Calculated properties

compound & space group & functional & modulus of rigidity (G) [GPa] & Young's modulus [GPa] & measured \\
\hline
rock-salt HfN & Fm-3m & r²SCAN & 164.3 & 413 & shear modulus 174 GPa (rock salt), Young's modulus 420 GPa (ceramic, 298 K, stoichiometric, porosity unknown) \\
Sb$_{8}$S$_{3}$ & R$\bar{3}$m, rhombohedral & r2SCAN+rVV10 & 23 & 57 & - \\
CdMg$_{2}$Se$_{3}$ & Cc, monoclinic & r²SCAN & 17 & 45 & - \\
CuZrSiAs & P4/nmm, tetragonal & r²SCAN & 83 & 205 & - \\
KLiF2 & C2/c & r²SCAN & 16 & 42 & - \\
HfZr3C2 & R-3m & r²SCAN & 74.5 & 189 & - \\
SnNiMgO$_{4}$ & Imma, orthorhombic & r²SCAN & 68 & 178 & - \\
TaCaN$_{2}$ & R$\bar{3}$m, rhombohedral & PBEsol & 158 & 380 & - \\
OsWB$_{4}$ & P$\bar{6}$m2, hexagonal & r²SCAN & 246.9 & 595 & - \\
RuTaSb & F$\bar{4}$3m, cubic & r2SCAN+rVV10 & 79 & 209.5 & - \\
ordered W$_{0.875}$Mo$_{0.125}$ & R$\bar{3}$m, rhombohedral & r²SCAN & 155 & 400 & - \\
Ga$_{6}$Cr$_{2}$Zr$_{3}$ & Pmmn, orthorhombic & PBEsol & 89 & 217 & - \\
AlCd$_{2}$AgTe$_{4}$ & I$\bar{4}$2m, tetragonal & r²SCAN & 15 & 41 & - \\
orthorhombic perovskite barium plumbate & - & r²SCAN & 40 & 109 & - \\
YAsO & P4/nmm, tetragonal & r2SCAN+rVV10 & 75 & 186 & - \\
cubic potassium magnesium chloride & - & r2SCAN+rVV10 & 23 & 57 & - \\
TlLiCs$_{2}$F$_{6}$ & Fm$\bar{3}$m, cubic & r²SCAN & 13 & 36 & - \\
fingerite (V$_{6}$Cu$_{11}$O$_{26}$) & - & r2SCAN+U & 43 & 110 & - \\
Ca$_{2}$Si$_{5}$N$_{8}$ & Cc, monoclinic & r2SCAN+rVV10 & 97 & 245 & - \\
Ir$_{4}$Sr$_{3}$Si$_{4}$ & I$\bar{4}$3m, cubic & r²SCAN & 62 & 160 & - \\
IrTc & P$\bar{6}$m2, hexagonal & r²SCAN & 210 & 527 & - \\
RbGeICl$_{2}$ & Cm, monoclinic & r2SCAN+rVV10 & 7 & 19 & - \\
Ti$_{3}$Si$_{2}$ & P4/mbm, tetragonal & r²SCAN & 113 & 271 & - \\
C14 Mg$_{2}$Tb & - & r²SCAN & 24 & 61 & - \\
Ta$_{2}$CeBa$_{2}$N$_{6}$ & I4/mmm, tetragonal & r²SCAN & 67 & 173 & - \\
Al$_{5}$LiS$_{8}$ & P$\bar{4}$2m, tetragonal & r²SCAN & 24 & 60 & - \\
Fe$_{4}$Zr$_{4}$Ge$_{7}$ & I4/mmm, tetragonal & r²SCAN & 87 & 215 & - \\
SrBi2Mo4O16 & C2/c & r2SCAN+rVV10 & 30 & 78 & - \\
MnSc$_{6}$As$_{2}$ & P$\bar{6}$2m, hexagonal & r²SCAN & 49 & 122 & - \\
AlMnB & Cmcm, orthorhombic & r²SCAN & 106 & 250 & - \\
BiCoZr & F$\bar{4}$3m, cubic & r2SCAN+rVV10 & 72 & 184 & - \\
CaSeO4 & I41/a & r²SCAN & 43 & 111 & - \\